When the [Cr(SO4)(OH)(H2O)4] species in an aqueous medium (octahedral, quartet, ligand bound by 1 sulfuryl O; ligand, in any protonation state: sulfate) is calculated with ωB97M-V/SMD//B3LYP-D4 with no outer waters, the Cr–O (ligand sulfuryl) Wiberg bond order is 0.45, the bond order between chromium and coordinated OH⁻ from Wiberg analysis is 0.67, the Cr–O_w Wiberg bond index (min) is 0.27 and the largest Wiberg index between chromium and any aqua ligand is 0.34.